According to r²SCAN, Nb2PtSi2 (space group Immm, #71) (using the Nb2NiSi2 cell parameters) has a λ of 0.236 and a mean free path le of conduction electrons at room temperature of 10.76 nm.
According to PET-OMAD-S (machine-learned potential), HgPb3Se4 (space group P-43m, #215) has an average volume per atom of 36.1 Å3/atom.
At the HISS level, LiSbS (space group C2/m, #12) (external pressure of 3 GPa) shows an average volume per atom of 21.0 Å3/atom.
According to r²SCAN, rhombohedral Al4C3 (space group R-3m) (-1.5% uniaxial strain along [1-100]) has a lowest zone-centre optic mode frequency (negative when imaginary) of 177.9 cm^-1, a directionally averaged lattice thermal conductivity κL at room temperature of 30.45 W m⁻¹ K⁻¹, a 300 K lattice thermal conductivity (LTC) transverse to the c axis of 31.60 W m⁻¹ K⁻¹, a c-axis lattice thermal conductivity at room temperature of 28.15 W m⁻¹ K⁻¹ and an isotopically pure lattice thermal conductivity κ_pure at room temperature, averaged over x, y and z of 30.50 W m⁻¹ K⁻¹.
According to HSE06, Sc4Al3InO12 (space group P-1, #2) has a calculated E_gap of 6.39 eV.
At the HISS level, FePtNi10 (space group C2/m) (-0.8% uniaxial strain along [010]) shows a density of states N(E) averaged over approximately EF ± 0.4 eV of 0.183 states/eV per atom, an electron spin polarization in an energy window around EF of 5.44 %, a largest atomic spin magnetic moment of 3.489 Bohr magnetons, an E_strain of 0.238 meV/atom and a longitudinal stress in uniaxial tension (+) or compression (−) of -0.949 GPa.
At the PET-OMat-S (machine-learned potential) level, NiCu3Mg2 (space group P-3m1) shows a formation energy per atom of 0.13 eV/atom.
According to vdW-DF-cx, AgMg2GaO4 (space group I-42m, #121) has a formation energy per atom of -2.01 eV/atom.
According to r²SCAN, Y6MoO12 (space group R-3, #148) (strained +1.5% in shear between [11-20] and [1-100]) (remark: without LO-TO splitting) has a highest phonon wavenumber at q = 0 (without LO–TO splitting) of 761 cm^-1.
At the vdW-DF2 level, Ta2WN3 (space group R32, #155) shows a density of states N(E) averaged over approximately EF ± 0.4 eV of 0.390 states/eV per atom and a ΔE_mix vs. P-6m2 WN and P-6m2 TaN of -13.79 meV/atom.
At the PBEsol level, ordered Ge0.75Si0.25 (space group Pmma, #51) (+1.5% (010) biaxial strain) shows a calculated E_gap of 0.00 eV.
At the r2SCAN+rVV10 level, ordered WS0.5Te1.5 (space group Cm, #8) shows a lattice parameter a of 5.955 Å, a b of 3.438 Å, a c of 13.77 Å, a D_calc of 9.218 g/cc, a nearest-neighbor distance averaged over all atoms of 2.625 Å and a mean nearest-neighbour (NN) distance of tellurium for a coordination number of 3 of 2.711 Å.
At the WC level, Pt2AuZn3 (space group P4/mmm, #123) (external pressure of 1.5 GPa) shows a calculated E_gap of 0.00 eV.
At the vdW-DF3-opt2 level, Cs2PbF6 (space group P-3m1) (at 4.5 GPa) shows a calculated E_gap of 3.66 eV.
According to AM05, RbLi2ScAs2 (space group P-3m1, #164) has an average volume per atom of 22.3 Å3/atom.
According to GAM, K4InBr5 (space group I4/m, #87) (remark: doubtful: it includes the strain energy of another functional's geometry) has a formation energy per atom of -1.57 eV/atom.
At the PET-MAD-S 1.6 (machine-learned potential) level, AuBiO4 (space group I-4) shows an average volume per atom of 15.6 Å3/atom.
According to r²SCAN, Ti4Mo4C3N (space group I4mm, #107) has a density of states N(E) averaged over approximately EF ± 0.4 eV of 0.344 states/eV per atom.
According to GFN1-xTB (tight binding), Ga4AlP3As2 (space group R3m, #160) has a bulk modulus B0 of 65 GPa.
At the GW (G0W0 from LDA) level, Zr3SnO8 (space group P-43m) shows a calculated smallest direct gap of 5.743 eV.
At the r²SCAN level, Ga2AlSb3 (space group P31m) shows a lowest zone-centre optic mode frequency (negative when imaginary) of 45.18 cm^-1, a directionally averaged lattice thermal conductivity κL at room temperature of 35.02 W m⁻¹ K⁻¹ and a 300 K lattice thermal conductivity (LTC) transverse to the c axis of 34.80 W m⁻¹ K⁻¹.
According to LDA, Mg2AgAlSe4 (space group I-42m, #121) (+2.4% (001) biaxial strain) has an E_strain of 4.117 meV/atom and a mean in-plane stress (negative in compression) of 1.114 GPa.
At the r²SCAN level, AuAg4 (space group I4/m, #87) (external pressure of 10 GPa) shows a lowest zone-centre optic mode frequency (negative when imaginary) of 102.9 cm^-1.
According to MACE-MPA-0 (machine-learned potential), Hf2Ti2CN3 (space group Cmmm, #65) has an average volume per atom of 10.9 Å3/atom.
At the MGGAC level, Mg2GeO4 (space group Imma, #74) shows an electron effective mass m* of 0.34 m0.
At the HSE06 level, Zr2NiGa3 (space group R-3m, #166) shows a calculated E_gap of 0.00 eV.
According to rVV10, YBi3S4Se2 (space group Pm, #6) has an average volume per atom of 27.7 Å3/atom.
In the lab, unstrained SiO2 (amorphous, fused silica) shows a static permittivity of 3.78. At the PBEsol level, SiO2 (space group C222_1, #20) (ε = +4.5% along [001], all other strain components zero) shows an ε(0) of 3.9.
According to Stillinger-Weber (force field), Hg2Zn4S5Se (space group R3m, #160) (+2% (0001) biaxial strain) has an E_strain of 7.122 meV/atom and a mean in-plane stress (negative in compression) of 2.593 GPa.
At the r²SCAN level, InGa3As4 (space group Pmm2) (remark: without LO-TO splitting) shows a highest phonon wavenumber at q = 0 (without LO–TO splitting) of 264 cm^-1.
According to evGW0@r2SCAN, K2LiSb (space group F-43m, #216) has a calculated E_gap of 2.21 eV.
At the PBEsol level, CdZn2SeTe2 (space group I-4m2, #119) shows a hole conductivity effective mass (directional harmonic mean) of 0.161 m0, an arithmetic mean of the Voigt and Reuss shear moduli of 20.55 GPa, a modulus of elasticity (Hill average) of 54.34 GPa, a C11 of 84.08 GPa and a C12 of 26.64 GPa.